Simulation summary

formula  space group  case  method  remark  result  experiment
Ta2O5  Pmmn  -2% biaxial strain in the (001) plane  DFT-r2SCAN  -  lowest q = 0 optical phonon frequency ν_opt (minus sign if imaginary) 22.37 cm⁻¹; average κ_L at 300 K 8.144 W/(m·K); directionally averaged lattice thermal conductivity at 300 K without isotope scattering 8.149 W/(m·K)  Ta2O5 (phase not stated): thermal conductivity = 0.2 W/(m K) (thin film coating, photothermal displacement)
ordered MgS₀.₈Te₀.₂  I4̄m2, No. 119  -  r2SCAN+D3(BJ)  without LO-TO splitting  highest-frequency Γ mode without LO–TO splitting 395 cm⁻¹  -
Cl1 F3 K2 Pd1  Amm2, No. 38  -  mBEEF  -  E_f -2.24 eV per atom  -
CoNi5  P4/mmm  -  DFT-r2SCAN  -  lattice parameter along the a axis 2.453 Å; c-axis length 10.52 Å; mass density 9.244 g/cm3; avg. NN distance r_NN 2.453 Å; minimum first-shell coordination distance d_min of Ni 2.453 Å; distance from nickel to the furthest atom in its first coordination sphere 2.474 Å  -
In1 O6 Sc3 Y2  C2/m, No. 12  -  HISS  -  average DOS within approximately ±0.4 eV of the Fermi level 0.252 states/eV per atom; mixing energy relative to YScO₂ and InScO₂ in the R3̄m structure 20.08 meV per atom  -
Co2 Ni1 Ru1 Si8  P4/mmm, No. 123  +3% biaxial strain in the (001) plane  DFT-r2SCAN  -  lattice parameter along the a axis 5.506 Å; c-axis length 5.302 Å; mass density 5.189 g/cm3; avg. NN distance r_NN 2.340 Å; minimum first-shell coordination distance d_min of Ni 2.342 Å; distance from nickel to the furthest atom in its first coordination sphere 2.342 Å  -
MgZrN2  R-3m  at 15 GPa  DFT-PBEsol  without LO-TO splitting  highest-frequency Γ mode without LO–TO splitting 673 cm⁻¹  -
TiSi4C5  I-4  -  revTPSS  -  electron effective mass m* 0.91 m_0  -